Calculated properties

Task: estimate the PBEsol result for a neutral Rh-on-Se antisite defect in NaRhSe2 [R-3m] (28-atom supercell).
Answer: net spin moment of the cell 1 μB and largest spin moment on one atom 0.594 μB

Q: What does WC give for a neutral H interstitial in LiLa2SbO6 [P21/c] (40-atom cell)?
A: The net spin moment of the cell is 1 μB and the largest spin moment on one atom is 0.272 μB.